Simulation summary

[DD-r2SCAN] Si, Al–Pt complex (Al_Si–Pt_Si), most stable configuration of each charge state (remark: the spin is unsure): relaxation volume (charge -1, Fermi level at the valence band top) = 2.2 Å³, relaxation volume (charge -1, Fermi level at the conduction band bottom) = 4.9 Å³, slope of the formation energy with tensile biaxial strain in the (001) plane (charge -1, Fermi level at the valence band top, minimum over orientations) = -94 meV/%, slope of the formation energy with tensile biaxial strain in the (001) plane (charge -1, Fermi level at the valence band top, maximum over orientations) = 22 meV/%, slope of the formation energy with tensile strain under uniaxial stress along [110] (charge -1, Fermi level at the valence band top, minimum over orientations) = -141 meV/%, slope of the formation energy with tensile strain under uniaxial stress along [110] (charge -1, Fermi level at the valence band top, maximum over orientations) = 53 meV/%
[PBEsol (partly with r2SCAN force constants) + T-matrix and Boltzmann transport] Ge, Ir substitutional, charge 0, 1 unpaired e⁻, defect conc. 1E20/cm³ (remark: the same calculation in r2SCAN missed its lab check; leaves out scattering by the defect's spin or reorientation; from a small supercell, whose images affect the defect strongly; the host's gap nearly or wholly closes in this functional; sensitive to a small gap between the defect's levels): reduction of the lattice thermal conductivity at 300 K = 48 %, added thermal resistivity at 300 K = 19 m K/kW